First-principles data

Ca$_{3}$BeN$_{2}$O [P4/mmm, #123] by PET-OMAD-S (machine-learned potential) (remark: without LO-TO splitting) => highest zone-center phonon 1235 cm⁻¹
ordered In$_{0.8}$Ga$_{0.2}$P$_{0.8}$As$_{0.2}$ [I$\bar{4}$m2, #119] by r²SCAN (remark: without LO-TO splitting) => highest zone-center phonon 341 cm⁻¹